DFT results

## amorphous SiO2 with 2.1 OSiMe3 and 2.1 OH per nm², O atom (in C2H4O2; bonded to H and C; donating an H bond to O) of reacted acetic acid (turned into C3H7O2 (with CH3 from the slab, on Si)), coverage 0.69 per nm²
r2SCAN on r2SCAN+rVV10 geometries results
remark: one small patch, and a learned potential made the glass; the surface is metastable, as it has a lower form; other products may be lower
ground-state Bader charge of O: -1.22 e
final-state partial charge on O from Bader analysis, including the charge of the core hole: -0.75 e
adsorbate's uptake of Bader electrons in response to core ionisation (overstates the charge transfer): 0.27

## am-InGaZnO₄, O atom (bonded to 1 In, 1 Ga and 2 Zn; 3.25 Å from the defect) at an O vacancy holding two H (charge 0; as one H on metal and a hydroxyl; the missing O was bonded to 3 In; nearest metals In at 2.0 Å, In at 2.1 Å, In at 2.3 Å, Zn at 3.0 Å and Zn at 3.2 Å)
DFT-r2SCAN results
remark: not checked against measurements; a learned potential made the glass; it may ionize in a larger cell; includes a lasting rearrangement of the glass; with the core hole its sign may differ
initial-state oxygen 1s core-electron binding energy minus its mean value in the film without defects: -0.13 eV
O 1s binding energy shift without final-state effects, relative to the same atom in the absence of the defect: -0.52 eV

## clean (1̄11) face of HfO₂ in the monoclinic phase
PBEsol ΔSCF on r2SCAN+rVV10 geometries results
remark: its lab check passed, but had no case like this; its calibration, in a metal, may not carry over
bulk-like Hf 4f7/2 binding energy at about 4 Å depth (vacuum-level reference, calibrated using one measured line): 21.24 eV

## bare Ru(0001) slab, (1-ethyl-1,4-cyclohexadiene)(ethylbenzene)ruthenium adsorbed on a full inhibitor layer of (dimethylamino)trimethylsilane (bound by SiMe3(NMe2) → SiC5H14N* + ½ H2; 1.9 per nm²), in-plane cell area 1.57 nm²
transition-state theory on optB88-vdW//r2SCAN+rVV10 results
remark: not checked against measurements; with estimated vibrations
common logarithm of k_des in s⁻¹ for the molecularly adsorbed species leaving intact at 150 °C: 12.2